First-principles data

At2Cs2ORb2 [I4/mmm] was studied in LDA (remark: doubtful: it includes the strain energy of another functional's geometry), where its formation energy per atom equals -1.4 eV atom⁻¹. MgSe6Zn5 [P3m1] was studied in r2SCAN, where its formation energy per atom equals -0.9 eV atom⁻¹. Within mBEEF, Al2PtRh [Pmmm] is found to have a formation energy per atom of -1.2 eV atom⁻¹. Within PBEsol, Cu2NiTa [P4/mmm] is found to have a formation energy per atom of 0.1 eV atom⁻¹. Within r2SCAN-L, SrMgCu2Zn2 [P-3m1] is found to have a formation energy per atom of -0.2 eV atom⁻¹. Within PBEsol, Cu2MnSe3SnTe [Cm] is found to have a formation energy per atom of -0.2 eV atom⁻¹. HgPb3S3Te [Pmm2] was studied in PBEsol, where its formation energy per atom equals -0.4 eV atom⁻¹. Within r2SCAN+SOC, Al3BP2Sb2 [Cm] (remark: doubtful: it includes the strain energy of another functional's geometry) is found to have a formation energy per atom of -0.2 eV atom⁻¹.